Simulation summary

hybrid DFT (HSE06) predicts that a fluorine–magnesium defect pair (F_{N}–Mg_{Ga}) in α-gallium nitride (charge 0, spin 1/2, about C1 symmetry, nucleus: N with 4 Ga at 1.94 to 1.96 Å, 1.96 Å from the atom with the most spin) (remark: this charge is never the stable one) has a principal component of A(¹⁴N) with the smallest absolute value of 23.5 MHz, a ¹⁴N principal hyperfine coupling constant (middle by magnitude) of 23.6 MHz, a principal ¹⁴N hyperfine coupling constant of largest magnitude of 32.1 MHz and a core-polarization correction to the ¹⁴N Fermi-contact hyperfine coupling of -2.37 MHz. DFT (r2SCAN) predicts that an O vacancy close to the o-Hf0.5Zr0.5O2(100)/a-SiO2 heterointerface (at a depth of 1.8 Å in orthorhombic Hf0.5Zr0.5O2, measured from interface 1) (remark: one site in one model; a metastable level in HSE06; the same calculation in HSE06 missed its lab check) has a Fermi energy, from the orthorhombic Hf0.5Zr0.5O2 VBM, at which charge states +1 and 0 are equally stable of 3.32 eV, a Fermi energy, from the orthorhombic Hf0.5Zr0.5O2 VBM, at which charge states 0 and -1 are equally stable of 4.43 eV and a Fermi energy, from the orthorhombic Hf0.5Zr0.5O2 VBM, at which charge states -1 and -2 are equally stable of 4.23 eV. rev-vdW-DF2 gives Ru(CO)4 adsorbed on Ru(0001) with an H precoverage of 9.8 nm⁻² (supercell area of 1.02 nm²) (remark: a ligand is bound by another atom than usual; it may split as it lands) a Ru–O bond length in the adsorbate of 2.31 angstrom. PBEsol ΔSCF on r²SCAN geometries gives a barium–hydrogen defect pair (Ba_{Hf}–H_{i}) in monoclinic hafnia (charge -3, on the O site with 3 Hf at 2.04 to 2.14 Å, atom: Ba with 7 O at 2.37 to 2.70 Å and 1 H at 2.57 Å, part of the defect) (remark: such values missed their lab check, which had only other elements) a Ba 3d XPS chemical shift vs. Ba on the Hf site (q = -2) of -0.02 eV. r²SCAN+rVV10 predicts that a single Hf atom adsorbed at the B step edge (triangular microfacet) of Al(111) (remark: this method missed its lab check on barriers; the adatom is metastable, as it's lower once it enters or rearranges the surface) has a migration barrier on the upper terrace, by hopping of 0.232 eV, an E_a for hopping along the step foot of 0.214 eV, a step-down diffusion barrier via the hopping mechanism, relative to the upper-edge site of 1.040 eV, a Schwoebel barrier for hopping over the step edge (descent saddle less terrace saddle) of 1.068 eV, an exchange barrier for interlayer transport down the step, measured from the upper-edge site of 0.037 eV and an additional step-edge barrier for exchange descent, taken as descent saddle energy minus terrace saddle energy of 0.065 eV. PBEsol on HSE06 geometries gives a lead-on-zirconium substitution in monoclinic zirconium dioxide (q = +1, S = 1/2, approximately C1 symmetry) a spin population summed over all O atoms of 1.03 electrons, a spin population summed over all Pb atoms of 0.00 electrons and a spin population summed over all Zr atoms of -0.03 electrons. r²SCAN ΔSCF on r²SCAN+rVV10 geometries predicts that a surface Ti atom (bonded to 5 N, and to O of the adsorbate; 0.2 Å above the adsorbate-free surface's top heavy atom) beside the adsorbed product of the step H2O → OH* + H* (H2O dissociates at a bond to H) on bare, unpassivated (100) TiN (areal coverage of 0.86 per square nanometer) (remark: its lab check passed, but had no case like this; its calibration, in a metal, may not carry over; the product may have lower forms) has an E_B(Ti 2p3/2) (E_F = 0, calibrated to one experimental line) of 455.60 eV. r²SCAN ΔSCF gives an N atom (bonded to 6 Ti at 2.05 to 2.11 Å; 3.0 Å from the defect's centre; 1.1 Å into the electrode from the electrode's outer plane that the polarization points towards) at F on N's site (1.0 Å into the electrode from the electrode's outer plane that the polarization points towards) in a stack of TiN(111)/orthorhombic Hf0.5Zr0.5O2/TiN(111) stack with 5.6 additional O atoms per nm² (remark: atoms' shifts narrowly missed their lab check; one small model of the interface; the oxide has a head-to-head domain wall) a N 1s core-electron binding energy (CEBE) from the Fermi level, with one-line calibration to experiment of 397.85 eV and a ΔBE of N 1s (reference: mean line inside the electrode, defect absent) of 0.87 eV. r²SCAN+rVV10 gives an isolated slab of 5 cation layers cleaved from bulk Fm-3m fluorite CeO2 parallel to (111) (each surface carrying 3 added HF per 51 Å²) (remark: not checked against measurements) a γ_surf (mean of both faces, relative to the crystal and free HF at 0 K) of -0.22 J m⁻², a ΔE with bulk fluorite (Fm-3m) and free HF at 0 K as references of -70.0 meV per cation and a reaction energy per HF taken up by the bare film (negative if exothermic) of -1.353 eV. r²SCAN+rVV10 predicts that the reaction NH3 → NH2* + H* (dissociative adsorption) on clean Ge(100)-p(2×2) with buckled dimers (1.28 nm² supercell) (remark: this method missed its lab check on barriers) has an activation energy from the adsorbed state of 1.26 eV, a ΔE_TS with reactants at infinite separation as reference of 0.04 eV and an energy barrier of the reverse step of 0.87 eV. DD-PBE0 on HSE06 geometries gives a zirconium–oxygen defect pair (Zr_{Y}–O_{i}) in C-type yttria (charge 0, spin 1/2, on the Y site with 6 O at a mean 2.28 Å, about C1 symmetry, nucleus: O with 1 Zr at 2.12 Å, 1 O at 2.17 Å and 3 Y at 2.30 to 2.52 Å, part of the defect and with the most spin) (remark: this charge is never the stable one) an isotropic ¹⁷O HFCC of -54.3 MHz, a ¹⁷O anisotropic HFCC A_aniso (A∥ = A_iso + 2A_aniso) of -96.4 MHz, a C_Q(¹⁷O) of -10.9 MHz and an integrated spin magnetization in the atom's Voronoi volume of 0.612 electrons. rev-vdW-DF2 predicts that an ordered monolayer of the carboxylic acid C8H8O2 (R-COOH → RCOO* + ½ H2, R = benzyl) on pristine (110) face of RuAl (molecular coverage 3.99 nm⁻², 2 per periodic cell) (remark: not checked against measurements; r2SCAN+rVV10's magnetism here may be an artefact) has an average reaction energy per adsorbate (uncoated surface and gas as reference, negative = favourable) of -1.81 eV, an area-normalized reaction energy with respect to the uncoated substrate and the vapor (negative values favorable) of -7.2 eV/nm² and a work function of the bare surface of 4.95 eV. r²SCAN+rVV10 predicts that the band of the torsion of OH bonded to Mo (the lower in wavenumber of 2 such; one mode per cell) at the reacting site after the step O-MoCl3(OH)* + H2O → O-MoCl2(OH)2* + HCl (earlier: MoCl5 binds at O-H and loses Cl as HCl, then H2O replaces the grafted group's Cl with OH, releasing HCl) on hydroxylated (101) face of α-cristobalite SiO2 with 4.9 OH nm⁻² present as single silanols (1.6 nm² surface cell) (remark: not checked against measurements; the product may have lower forms) has a per-cell infrared absorption intensity for light polarized normal to the surface of 47 km/mol. PBEsol ΔSCF on r²SCAN+rVV10 geometries predicts that an F atom (bonded to C; one of 3 alike) of intact adsorbed CF3COOH on clean Co(0001) (areal coverage of 1.19 per square nanometer) (remark: its lab check passed, but had no case like this) has an E_B(F 1s) (E_F = 0, calibrated to one experimental line) of 687.49 eV. RPBE on r²SCAN geometries gives gold impurity atoms dissolved in hafnium carbide (HfC) (space group Fm-3m) (rich limits from the elemental reference phases or the onset of spontaneous vacancy formation, neglecting secondary compound phases) (remark: not checked against measurements) an activation energy for interstitial diffusion at equilibrium under Hf-rich conditions, referenced to the most stable site of 7.49 eV and an activation energy for interstitial diffusion at equilibrium under C-rich conditions, referenced to the most stable site of 6.37 eV. hybrid DFT (HSE06) gives a palladium-on-aluminum substitution in wurtzite aluminum nitride (space group P63mc) (charge +2, spin 1/2, about Cs symmetry, nucleus: N with 3 Al at 1.96 Å and 1 Pd at 2.00 Å, 2.0 Å from the atom with the most spin) a principal component of A(¹⁴N) with the smallest absolute value of 0.77 MHz, a ¹⁴N principal hyperfine coupling constant (middle by magnitude) of -3.03 MHz, a principal ¹⁴N hyperfine coupling constant of largest magnitude of 5.56 MHz and a core-polarization correction to the ¹⁴N Fermi-contact hyperfine coupling of -0.20 MHz. DFT (r2SCAN) predicts that Sn at the Rh(111)/TiN(111) coincidence interface with N-terminated TiN (on the most open Rh position, 1 solute per 1.00 nm², 16:13 surface-cell ratio, 13.9° in-plane rotation, TiN under -0.4% and -0.4% strain) (remark: not checked against measurements; an idealized interface, with no sites tried inside the TiN) has a ΔE_seg (bulk Rh substitutional reference, negative = exothermic segregation) of -0.15 eV. ωB97M-V/C-PCM//B3LYP-D4 gives the aqueous cleavage of the Si-Si bond of SiH3-SiH3 (a cluster model of silicon) by HF (6 further explicit waters, etchant at 1 mol/L, associative path) (remark: this method missed its lab check) a ΔG‡ at 25 °C (maximum rise in G from the reactants or any prior minimum) of 103.7 kJ mol⁻¹ and a log10 of the pseudo-first-order Eyring rate constant per bond in s⁻¹ at 25 °C and 1 mol/L etchant of -5.4. r²SCAN+rVV10 gives the reaction O-H* + InCp → O-In* + CpH (first ligand exchange) on a-InGaZnO4 slab with a surface OH concentration of 6.9 per nm² (cell area 1.16 nm²) (remark: one patch of a glass that a learned potential made) a product bond length r(In–O) for the newly formed bond of 2.18 angstrom. HSE06//r²SCAN+rVV10 predicts that a single Ir adatom on diamond(111), with one H on each top C atom (remark: the same calculation in r2SCAN+rVV10 missed its lab check on barriers; it has partly or wholly broken a bond of the surface) has an activation energy for adatom hopping along the easiest direction of 1.540 eV. r²SCAN on r²SCAN+rVV10 geometries predicts that the reaction Si-O + CH3OH → Si-OCH3 + H-O of one molecule with one Si-O bond in Si2N2O in non-crystalline form (for the bond that gave the lowest TS in the search) (remark: barely checked against measurements; a learned potential made the glass; probably about 0.2 eV too low, to judge by coupled cluster on molecules; the attacked bond doesn't fully break) has an E_act with respect to the molecule's most favorable state next to the bond of 0.58 eV. transition-state theory with Eckart tunneling on PW6B95-D3(BJ)//ωB97X-D3(BJ) predicts that the gas-phase protolysis MgCp2 + CH3OH → Mg(CH3O)Cp + CpH (remark: the same calculation in ωB97M-V missed its lab check on rates) has a log10 k at 100 °C (high-pressure limit, k in cm³ molecule⁻¹ s⁻¹) of -16.9, a log10 k at 200 °C (high-pressure limit, k in cm³ molecule⁻¹ s⁻¹) of -16.2, a log10 k at 300 °C (high-pressure limit, k in cm³ molecule⁻¹ s⁻¹) of -15.7 and a log10 k at 400 °C (high-pressure limit, k in cm³ molecule⁻¹ s⁻¹) of -15.3. DFT (r2SCAN) gives S on C's site at the C core of the basal 90° Shockley partial in SiC (space group P63mc) (4H polytype, Burgers vector 1/3⟨1-100⟩, line along ⟨11-20⟩, glide plane (0001), core structure: glide set, with the single-period reconstruction, one defect per 12.3 Å of line) (remark: not checked against measurements) a (+1/0) transition level above the bulk valence band maximum for the defect at the dislocation core of 1.48 eV, a bulk defect level (+2/+1) above E_v of 2.11 eV and a bulk defect level (+1/0) above E_v of 2.38 eV. RPBE-D3//r²SCAN+rVV10 gives BF3 adsorbed on single-layer WSe2 without a substrate (coverage 0.66 × 10¹⁴ cm⁻², molecular state) (remark: not checked against measurements) a ΔE_ads (negative means binding) of -0.20 eV.